Calculated properties

r2SCAN ΔSCF on r2SCAN+rVV10 geometries gives an N atom (in C8H25N4Sn; bonded to 2 C and Sn, and to Hf of the surface) of reacted Sn(NMe2)4 (turned into C8H25N4Sn (with H from the slab, on Hf and O)) on hydroxylated (001) face of monoclinic-phase HfO2 bearing 7.6 bridging OH groups per square nanometer (coverage 0.95 per nm²) (remark: its lab check passed, but had no case like this; other products may be lower) an EB(N 1s) (adsorbate-free surface E_vac = 0, calibrated to one experimental line) of 403.28 eV.